crystal	case	theory	remark	result
β-Si₃N₄(0001) with 6.0 × 10¹⁴ NH₂/cm² and 6.0 × 10¹⁴ NH/cm²	etch step (*N)2(*NH)Si(CF3) + HCl(g) → (*N)2(*NH)SiCl + CHF3(g) (HCl replacing CF3), 1.50 nm² cell	r²SCAN+rVV10	charges from the smooth valence density	Bader charge of the reacting Si atom at the transition state 2.87 e; Bader charge of the reacting C atom at the transition state 1.49 e; Bader charge of the reacting Cl atom at the transition state -0.54 e; Bader charge of the reacting H atom at the transition state 0.32 e
SiO₂ (amorphous, OH surface density 4.1/nm²)	etch step (*O)SiF3 + PF3(g) → *OPF2 + SiF4(g) (PF3 breaking the last Si-O back bond; once the site has reacted with 2 HF), at the Si that starts bonded to F at 1.56, F at 1.57, F at 1.57 and O at 1.60 Å, whose 1.60 Å bond breaks, 1.45 nm² cell	r²SCAN+rVV10	one patch of a glass that a learned potential made; one site of one small amorphous model; the surface is metastable, as it has a lower form; charges from the smooth valence density	Bader charge of the reacting Si atom at the transition state 3.30 e; Bader charge of the reacting O atom at the transition state -1.52 e; Bader charge of the reacting P atom at the transition state 2.25 e; Bader charge of the reacting F atom at the transition state -0.82 e